According to ωB97M-V//ωB97X-D3(BJ), electron-impact ion-pair formation from gas-phase La(NH₂)₃ yielding La(NH₂)₂⁺ and NH₂⁻ (remark: not checked against measurements) has a thermochemical threshold at 0 K of 8.21 eV.